When V_O close to the interface in SiO2/Si(001) model 3 (d = 5.6 Å from interface 1 into a-SiO2, local coordination 2 × Si) is calculated with DFT-HSE06 (remark: one site in one model; one charge is only metastable; this method missed its lab check), the (+2/0) charge transition level above the Si VBM is -0.80 eV, the EC − Et (+2/0, Si) is 1.93 eV, the ε(+2/0) − E_VBM, a-SiO2 is 2.97 eV and the energy from the +2/0 transition level up to the amorphous SiO2 CBM is 4.50 eV.

When interstitial H near the interfaces of HfO2 over SiO2 on Si(110) (2.3 Å into the amorphous HfO2 from interface 3, the second interface of SiO2 with HfO2, bonded to 1 O at charge +1, bonded to 3 Hf at charge -1) is calculated with DFT-HSE06 (remark: one site in one model; one charge is only metastable; its depth differs with its charge; this method missed its lab check), the (+1/0) charge transition level above the Si VBM is 3.05 eV, the EC − Et (+1/0, Si) is -1.93 eV, the ε(+1/0) − E_VBM, a-HfO2 is 5.70 eV, the energy from the +1/0 transition level up to the amorphous HfO2 CBM is -0.15 eV, the ε(+1/0) − E_VBM, a-SiO2 is 6.29 eV and the energy from the +1/0 transition level up to the amorphous SiO2 CBM is 1.18 eV.

When an O vacancy with added 2 H near the interface of Si4O5N2 on Si(001) (distance from interface 1 into the amorphous Si4O5N2: 0.3 Å) is calculated with DFT-HSE06 (remark: one site in one model; a metastable level; the passivant doesn't stay bonded at the defect; this method missed its lab check), the (+2/+1) charge transition level above the Si VBM is 0.21 eV.

We ran HISS on threefold-coordinated Si atom bonded to two Si and one O, close to the HfO2/Si(001) interface (0.6 Å above the lower Si(001)/HfO2 interface, in the Si, interface 2) (remark: one site in one model; the same calculation in HSE06 failed its lab check) and found that its (+1/0) charge transition level above the Si VBM is 0.46 eV and its (0/-1) charge transition level above the Si VBM is 1.34 eV.